a-Si3N4 surface bearing 4.3 NH2 groups and 4.3 NH groups per nm², reaction Mo(C6H6)2 → Mo(C6H6)* + C6H6 at a full inhibitor layer of acetylacetone (enol) (bound by Hacac + NH2* → C5H7O2* + NH3; 3.4 per nm²), less one molecule per cell,, 1.16 nm² cell, gas at 10 Pa | transition-state theory on r2SCAN+rVV10 (remark: not checked against measurements; a structure isn't fully relaxed; an unconfirmed saddle; an upper limit; assumes that the by-product leaves freely; its edge-sharing tetrahedra may be unusually reactive; one patch of a glass that a learned potential made; the final products' energy is unknown; the slab has a lower form; with estimated vibrations) | log10 of the net rate per site in s⁻¹, ignoring competing reactions (150 °C): -22.1 | log10 of the net rate per site in s⁻¹, ignoring competing reactions (250 °C): -17.9 | log10 of the net rate per site in s⁻¹, ignoring competing reactions (350 °C): -15.1
a-HfO2 (6.7 OH/nm²), reaction Ru(tmm)(CO)3 → Ru(tmm)(CO)2* + CO (Ru(tmm)(CO)3 = tricarbonyl(trimethylenemethane)ruthenium) at a full inhibitor layer of bis(dimethylamino)dimethylsilane (bound by SiMe2(NMe2)2 + H* → SiC4H12N* + C2H7N; 1.7 per nm²), less one molecule per cell,, 1.19 nm² cell, gas at 10 Pa | transition-state theory on rev-vdW-DF2//r2SCAN+rVV10 (remark: not checked against measurements; a spectator ligand has slipped on or left its metal; one patch of a glass that a learned potential made; with estimated vibrations) | log10 of the net rate per site in s⁻¹, ignoring competing reactions (150 °C): -13.3 | log10 of the net rate per site in s⁻¹, ignoring competing reactions (250 °C): -10.8 | log10 of the net rate per site in s⁻¹, ignoring competing reactions (350 °C): -9.1
bare tungsten(110), reaction Hacac → acac* + H* (by O-H scission; Hacac = acetylacetone (enol)), 1.13 nm² cell, gas at 10 Pa | transition-state theory on r2SCAN+rVV10 (remark: this method missed its lab check on sticking probabilities; with estimated vibrations) | log10 of the net rate per site in s⁻¹, ignoring competing reactions (150 °C): 2.4 | log10 of the net rate per site in s⁻¹, ignoring competing reactions (250 °C): 4.1 | log10 of the net rate per site in s⁻¹, ignoring competing reactions (350 °C): 4.3 | log10 of the net rate per site in s⁻¹, ignoring competing reactions (450 °C): 4.3
bare ruthenium(0001), reaction HexSH → C6H13S* + H* (HexSH = hexanethiol), 1.01 nm² cell, gas at 10 Pa | transition-state theory on rev-vdW-DF2//r2SCAN+rVV10 (remark: this method missed its lab check on sticking probabilities; an upper limit; no saddle was found) | log10 of the net rate per site in s⁻¹, ignoring competing reactions (150 °C): 4.4 | log10 of the net rate per site in s⁻¹, ignoring competing reactions (250 °C): 4.3 | log10 of the net rate per site in s⁻¹, ignoring competing reactions (350 °C): 4.3 | log10 of the net rate per site in s⁻¹, ignoring competing reactions (450 °C): 4.3
amorphous Al2O3 slab terminated by 7.2 F per nm², reaction F* + aniline → NHPh* + HF, 1.11 nm² cell, gas at 10 Pa | transition-state theory on rev-vdW-DF2//r2SCAN+rVV10 (remark: this method missed its lab check on sticking probabilities; includes a rearrangement of the surface; one patch of a glass that a learned potential made; the slab has a lower form) | log10 of the net rate per site in s⁻¹, ignoring competing reactions (150 °C): -13.0 | log10 of the net rate per site in s⁻¹, ignoring competing reactions (250 °C): -7.8 | log10 of the net rate per site in s⁻¹, ignoring competing reactions (350 °C): -4.6 | log10 of the net rate per site in s⁻¹, ignoring competing reactions (450 °C): -3.8
a-SiO2 (4.1 OH/nm²), reaction O-H* + TaCl5 → O-TaCl4* + HCl, 1.45 nm² cell, gas at 10 Pa | transition-state theory on optB88-vdW//r2SCAN+rVV10 (remark: r2SCAN+rVV10 missed its lab check on sticking probabilities; a lower path may exist; one patch of a glass that a learned potential made; the saddle may be that of another motion; the slab has a lower form) | log10 of the net rate per site in s⁻¹, ignoring competing reactions (150 °C): 4.1 | log10 of the net rate per site in s⁻¹, ignoring competing reactions (250 °C): 4.1 | log10 of the net rate per site in s⁻¹, ignoring competing reactions (350 °C): 4.0 | log10 of the net rate per site in s⁻¹, ignoring competing reactions (450 °C): 3.9
clean TiN(100) surface, reaction [C2H6N]* + Mo(C6H6)2 → [C2H6N]Mo(C6H6)* + C6H6 at a full inhibitor layer of bis(dimethylamino)dimethylsilane (bound by SiMe2(NMe2)2 → SiC4H12N* + C2H6N*; 1.1 per nm²), less one molecule per cell,, 1.78 nm² cell, gas at 10 Pa | transition-state theory on r2SCAN+rVV10 (remark: not checked against measurements; a structure isn't fully relaxed; from a constrained structure, not a true saddle; its electronic state is in doubt; with estimated vibrations) | log10 of the net rate per site in s⁻¹, ignoring competing reactions (150 °C): -17.1 | log10 of the net rate per site in s⁻¹, ignoring competing reactions (250 °C): -13.8 | log10 of the net rate per site in s⁻¹, ignoring competing reactions (350 °C): -11.5
AlN(0001) with every outermost Al atom capped, 75% by NH2 and 25% by NH3, reaction N-H* + Hf(NO3)4 → N-Hf(NO3)3* + HNO3, 1.00 nm² cell, gas at 10 Pa | transition-state theory on HSE06-D3(BJ)//r2SCAN+rVV10 (remark: r2SCAN+rVV10 missed its lab check on sticking probabilities; a higher saddle may lie on the way; an upper limit; the adsorbed molecule has a nearly broken bond; the polar slab has an unscreened field) | log10 of the net rate per site in s⁻¹, ignoring competing reactions (150 °C): -17.6 | log10 of the net rate per site in s⁻¹, ignoring competing reactions (250 °C): -14.7 | log10 of the net rate per site in s⁻¹, ignoring competing reactions (350 °C): -12.7 | log10 of the net rate per site in s⁻¹, ignoring competing reactions (450 °C): -11.3
bare Mo(110), reaction acetone → C3H5O* + H* (by C-H scission), 1.12 nm² cell, gas at 10 Pa | transition-state theory on rev-vdW-DF2//r2SCAN+rVV10 (remark: this method missed its lab check on sticking probabilities; the adsorbed molecule has a nearly broken bond) | log10 of the net rate per site in s⁻¹, ignoring competing reactions (150 °C): 4.5 | log10 of the net rate per site in s⁻¹, ignoring competing reactions (250 °C): 4.5 | log10 of the net rate per site in s⁻¹, ignoring competing reactions (350 °C): 4.4 | log10 of the net rate per site in s⁻¹, ignoring competing reactions (450 °C): 4.4
amorphous TiO2 with 4.1 OH per nm², reaction O-[C4H12NSi]* + TiCl4 → O-TiCl3* + [C4H12NSi]Cl* at a full inhibitor layer of bis(dimethylamino)dimethylsilane (bound by SiMe2(NMe2)2 + H* → SiC4H12N* + C2H7N; 2.0 per nm²), less one molecule per cell,, 1.46 nm² cell, gas at 10 Pa | transition-state theory on r2SCAN+rVV10 (remark: not checked against measurements; one patch of a glass that a learned potential made; the product can fall back, so it assumes a further step that takes 1 s; with estimated vibrations) | log10 of the net rate per site in s⁻¹, ignoring competing reactions (150 °C): -3.2 | log10 of the net rate per site in s⁻¹, ignoring competing reactions (250 °C): -5.0 | log10 of the net rate per site in s⁻¹, ignoring competing reactions (350 °C): -6.3
OH-covered Cu2O(100) (5.6 bridging OH per nm²), a model for native Cu oxide, reaction C5H7O2* + H* → Hacac at a full inhibitor layer of acetylacetone (enol) (bound by Hacac + OH* → C5H7O2* + H2O; 2.8 per nm²), 1.43 nm² cell | transition-state theory on optB88-vdW//r2SCAN+rVV10 (remark: r2SCAN+rVV10 missed its lab check on layers' densities and losses; the saddle may be that of another motion) | log10 of the net rate per site in s⁻¹, ignoring competing reactions (150 °C): -16.5 | log10 of the net rate per site in s⁻¹, ignoring competing reactions (250 °C): -9.8 | log10 of the net rate per site in s⁻¹, ignoring competing reactions (350 °C): -5.3 | log10 of the net rate per site in s⁻¹, ignoring competing reactions (450 °C): -2.0
bare cobalt(0001), reaction [C5H7O2]* + Hf(NMe2)4 → NMe2* + [C5H7O2]Hf(NMe2)3* (Hf(NMe2)4 = tetrakis(dimethylamido)hafnium) at a full inhibitor layer of acetylacetone (enol) (bound by Hacac → C5H7O2* + ½ H2; 2.7 per nm²), 1.47 nm² cell, gas at 10 Pa | transition-state theory on optB88-vdW//r2SCAN+rVV10 (remark: not checked against measurements; a higher saddle may lie on the way; an unconfirmed saddle; other bonds change too; the product can fall back, so it assumes a further step that takes 1 s; with estimated vibrations) | log10 of the net rate per site in s⁻¹, ignoring competing reactions (150 °C): -26.4 | log10 of the net rate per site in s⁻¹, ignoring competing reactions (250 °C): -24.9 | log10 of the net rate per site in s⁻¹, ignoring competing reactions (350 °C): -23.8
bare copper(111), reaction Hf(OtBu)4 → C16H35HfO4* + H* (by C-H scission; Hf(OtBu)4 = tetrakis(tert-butoxo)hafnium) at a full inhibitor layer of butanethiol (bound by BuSH → C4H9S* + ½ H2; 6.1 per nm²), less one molecule per cell,, 1.48 nm² cell, gas at 10 Pa | transition-state theory on rev-vdW-DF2//r2SCAN+rVV10 (remark: not checked against measurements; a surface atom is drawn up, over an unknown barrier; an unconfirmed saddle; assumes that the H is carried off; with estimated vibrations) | log10 of the net rate per site in s⁻¹, ignoring competing reactions (150 °C): -26.9 | log10 of the net rate per site in s⁻¹, ignoring competing reactions (250 °C): -22.8 | log10 of the net rate per site in s⁻¹, ignoring competing reactions (350 °C): -20.0
amorphous Ta2O5 with 4.7 OH per nm², reaction O-H* + Mo(PhEt)2 → O-Mo(PhEt)(PhEt·H)* (Mo(PhEt)2 = bis(ethylbenzene)molybdenum), 1.27 nm² cell, gas at 10 Pa | transition-state theory on r2SCAN+rVV10 (remark: this method missed its lab check on sticking probabilities; a lower path may exist; crowded by its periodic images; one patch of a glass that a learned potential made; the path runs on past a lower product; the product can fall back, so it assumes a further step that takes 1 s; the slab has a lower form) | log10 of the net rate per site in s⁻¹, ignoring competing reactions (150 °C): -7.3 | log10 of the net rate per site in s⁻¹, ignoring competing reactions (250 °C): -8.1 | log10 of the net rate per site in s⁻¹, ignoring competing reactions (350 °C): -9.2 | log10 of the net rate per site in s⁻¹, ignoring competing reactions (450 °C): -10.0
hydroxylated m-ZrO2(-111) with 4.5 × 10¹⁴ bridging OH/cm², reaction O-H* + Si(nPr)(OMe)3 → O-Si(nPr)(OMe)2* + MeOH (Si(nPr)(OMe)3 = trimethoxy(propyl)silane), 1.33 nm² cell, gas at 10 Pa | transition-state theory on HSE06-D3(BJ)//r2SCAN+rVV10 (remark: r2SCAN+rVV10 missed its lab check on sticking probabilities; includes a rearrangement of the surface) | log10 of the net rate per site in s⁻¹, ignoring competing reactions (150 °C): 4.3 | log10 of the net rate per site in s⁻¹, ignoring competing reactions (250 °C): 4.3 | log10 of the net rate per site in s⁻¹, ignoring competing reactions (350 °C): 4.2 | log10 of the net rate per site in s⁻¹, ignoring competing reactions (450 °C): 4.2
a-WO3 surface (4.1 OH nm⁻²) representing the native oxide of tungsten, reaction O-H* + MoCp2H2 → O-MoH(C5H5)2* + H2 (MoCp2H2 = bis(cyclopentadienyl)dihydridomolybdenum), 1.46 nm² cell, gas at 10 Pa | transition-state theory on rev-vdW-DF2//r2SCAN+rVV10 (remark: this method missed its lab check on sticking probabilities; an upper limit; from a constrained structure, not a true saddle; its electronic state is in doubt; one patch of a glass that a learned potential made; with estimated vibrations) | log10 of the net rate per site in s⁻¹, ignoring competing reactions (150 °C): -16.7 | log10 of the net rate per site in s⁻¹, ignoring competing reactions (250 °C): -13.7 | log10 of the net rate per site in s⁻¹, ignoring competing reactions (350 °C): -11.7 | log10 of the net rate per site in s⁻¹, ignoring competing reactions (450 °C): -10.2